DFT results

DFT-LDA run on CdSnAsP (I212121) finished: energy of mixing from CdSnAs2 and CdSnP2 in the I-42d structure = 2.786 meV/atom